Formula, Space group, Theory, Frequency of the lowest Γ-point optical mode (negative values denote imaginary frequencies) [1/cm]
Lu4Co2NiZn, R-3m, PBEsol, 75.96
CuRhSnSe4, Imma, MACE-MPA-0 (machine-learned potential), 48.49